Computed values

Compound, Symmetry, Method, ΔE_mix vs. P3m1 SnSi₅ and P3m1 CSi₅ [meV/atom]
SnCSi10, Pm, PBE, -12.76